Calculations on monolayer MoTe2 on Cu(100) with r2SCAN+rVV10 with HSE06 band edges (remark: this method failed a lab check: a barrier's change between two contacts, against spectra) yield a Schottky barrier to the conduction band of 0.542 eV and a Schottky barrier to the valence band of 0.834 eV. Calculations on RuAl(110) in contact with AlF3(11−20) (rhombohedral trifluoride type) with r2SCAN+rVV10 with HSE06 band edges yield a Schottky barrier to the conduction band of 1.67 eV. Calculations on monolayer WSSe (S side down) on TiN(100) with r2SCAN+rVV10 with HSE06 band edges (remark: this method failed a lab check: a barrier's change between two contacts, against spectra) yield a Schottky barrier to the conduction band of 0.133 eV and a Schottky barrier to the valence band of 1.797 eV. Calculations on I41/amd Mo2N(100) on R-3m Al4C3(0001) with r2SCAN+rVV10 with HSE06 band edges (remark: this method failed a lab check: a barrier's change between two metals on one substrate) yield a Schottky barrier to the conduction band of 0.61 eV and a Schottky barrier to the valence band of 1.53 eV. With r2SCAN+rVV10 with HSE06 band edges, we obtain for Sb(0001) on BaF2(110) (fluorite structure) a Schottky barrier to the conduction band of 4.79 eV. Calculations on the ErPt2/AlGaN2(0001) contact with r2SCAN with HSE06 band edges (remark: this method failed its lab check; 4f levels left out) yield a Schottky barrier to the conduction band of 1.50 eV and a Schottky barrier to the valence band of 2.68 eV. Calculations on the VB/c-BN(110) contact with r2SCAN with HSE06 band edges (remark: this method failed its lab check) yield a Schottky barrier to the conduction band of 3.16 eV and a Schottky barrier to the valence band of 2.62 eV. Calculations on the TbZn(100)/tetragonal HfO2(001) interface with r2SCAN+rVV10 with HSE06 band edges (remark: this method failed a lab check: a barrier's change between two metals on one substrate; 4f levels left out) yield a Schottky barrier to the conduction band of 1.44 eV and a Schottky barrier to the valence band of 4.86 eV.